First-principles data

crystal  space group  case  theory  remark  static ε_r  measured
Li4H3O3Cl  P21/m  -  DFT-PBE  -  4.8  -
titanium orthosilicate  F-43m  using the ZrSiO4 cell parameters  DFT-PBEsol  -  5.9  Ti0.5Si0.5O2 (alloy): static permittivity 23 (sol-gel film calcined at 600 C, 0.5 kHz to 13 MHz, approximate)
caesium germanium chloride  R3m  -  DFT-PBEsol  doubtful  20.4  -
hafnium orthosilicate  F-43m  biaxially strained by +2% in the (001) plane  DFT-PBE  -  3.9  unstrained HfSiO4 (amorphous): static permittivity 11